r2SCAN+rVV10 with HSE06 band edges gives rhombohedral Ni₃Se₂ (011̄2) on wurtz-stannite Cu₂ZnSiS₄ (010) (remark: this method failed a lab check: a barrier's change between two metals on one substrate) a Schottky barrier to the conduction band of 1.96 eV and a Schottky barrier to the valence band of 0.739 eV.
r2SCAN+rVV10 with HSE06 band edges predicts that CuZn (110) deposited on Zr-terminated SrZrO₃ (101) (orthorhombic perovskite structure) has a Schottky barrier to the conduction band of 2.08 eV.